Simulation summary

Q: What does r2SCAN+rVV10 give for ZrNF in P4/nmm?
A: The net magnetic moment is 0.00 μB/atom.

Q: What does GGA-PBEsol give for CeTh2O6 in P-3m1?
A: The net magnetic moment is 0.00 μB/atom.

Task: estimate the PBE0 result for alpha-Sr2V2O7 in P-1.
Answer: net magnetic moment 0.00 μB/atom

Task: estimate the r2SCAN meta-GGA result for cubic LaEuAl₄ in F-43m (remark: the magnetic order is undecided).
Answer: net magnetic moment 1.22 μB/atom

Q: What does r2SCAN meta-GGA give for tetragonal SrCdGeS₄ in I-4?
A: The net magnetic moment is 0.00 μB/atom.

Task: estimate the r2SCAN meta-GGA result for rhombohedral CaZn₂₅S₂₆ in R3.
Answer: net magnetic moment 0.00 μB/atom

Q: What does vdW-DF-cx give for rhombohedral Cs₂Cl in R-3m?
A: The net magnetic moment is 0.00 μB/atom.

Task: estimate the r2SCAN meta-GGA result for LiAlGe in P4/nmm.
Answer: net magnetic moment 0.00 μB/atom

Q: What does GGA-PBE give for hexagonal KZnSb in P6₃/mmc?
A: The net magnetic moment is 0.00 μB/atom.

Task: estimate the GGA-PBE result for orthorhombic CuZnTe₂ in Pmc2₁.
Answer: net magnetic moment 0.00 μB/atom

Task: estimate the r2SCAN meta-GGA result for tetragonal NdBiOS₂ in P4/nmm (remark: 4f moments left out).
Answer: net magnetic moment 0.00 μB/atom

Task: estimate the r2SCAN meta-GGA result for orthorhombic ZrGa₂ in Cmmm.
Answer: net magnetic moment 0.00 μB/atom

Q: What does r2SCAN meta-GGA give for tetragonal SmCuAs₂ in P4/nmm (remark: 4f moments left out)?
A: The net magnetic moment is 0.00 μB/atom.

Task: estimate the r2SCAN meta-GGA result for orthorhombic TbNiCd in Cmcm (remark: 4f moments left out).
Answer: net magnetic moment 0.00 μB/atom

Task: estimate the r2SCAN+rVV10 result for TiSnF6 in P-1.
Answer: net magnetic moment 0.00 μB/atom

Task: estimate the r2SCAN+rVV10 result for hexagonal ThAlCN in P6₃mc.
Answer: net magnetic moment 0.00 μB/atom

Task: estimate the r2SCAN+rVV10 result for triclinic Tl₂BiCu₃Se₄ in P-1.
Answer: net magnetic moment 0.00 μB/atom

Task: estimate the r2SCAN+rVV10 result for hexagonal AcN in P6₃mc.
Answer: net magnetic moment 0.00 μB/atom

Q: What does GGA-PBE give for tetragonal Mg₂Zr₃Zn₄ in I4/mmm?
A: The net magnetic moment is 0.00 μB/atom.

Q: What does r2SCAN+rVV10 give for cubic Rb₂SeCl₆ in Fm-3m?
A: The net magnetic moment is 0.00 μB/atom.

Task: estimate the r2SCAN meta-GGA result for rhombohedral Li₃Mg₂SbTe₂ in R3m.
Answer: net magnetic moment 0.00 μB/atom

Q: What does r2SCAN meta-GGA give for CaPdAl2 in Cmcm?
A: The net magnetic moment is 0.00 μB/atom.

Task: estimate the vdW-DF-cx result for rhombohedral TlIF₆ in R-3.
Answer: net magnetic moment 0.00 μB/atom

Task: estimate the r2SCAN meta-GGA result for tetragonal Rh₂Pt₂Au in I4/mmm.
Answer: net magnetic moment 0.00 μB/atom